DFT results

r2SCAN run on Sc2AgIn3 in Pmm2 finished: mean Bader basin volume V_Bader of Sc = 13.8 Å³, mean Bader basin volume V_Bader of Ag = 24.0 Å³, mean Bader basin volume V_Bader of In = 26.5 Å³
r2SCAN run on TaNiPt6 in Fmmm finished: mean Bader effective charge QB of Ta = 1.82 e, mean Bader effective charge QB of Ni = 0.31 e, mean Bader effective charge QB of Pt = -0.35 e
r2SCAN+rVV10 run on Tl2AgBaBr5 in Cmc21 finished: energy above the ground-state hull = 40 meV per atom, E_coh = 3.29 eV per atom, D_calc = 6.10 g/cm3, DFT+SOC formation energy = -1.302 eV per atom
r2SCAN+U run on TiSb3(PO4)6 in R3 finished: in-plane (ab) hole effective mass = 5.6 m_0, hole effective mass along the c axis = 13 m_0
r2SCAN run on Zn5Ga3 in I-4m2 finished: minimum Zn–Ga interatomic distance = 2.75 Å, nearest-neighbour Zn–Zn distance = 2.76 Å
HSE06 run on RbCaAlS3 in Cmcm finished: calculated band-gap energy = 3.62 eV
r2SCAN run on LuMnSi in Pnma finished: stiffness coefficient c44 = 88.3 GPa, stiffness coefficient c55 = 51.2 GPa, stiffness coefficient c66 = 92.9 GPa
r2SCAN run on BaMgPd in P4/nmm finished: mean Bader basin volume V_Bader of Ba = 33.2 Å³, mean Bader basin volume V_Bader of Mg = 8.2 Å³, mean Bader basin volume V_Bader of Pd = 44.2 Å³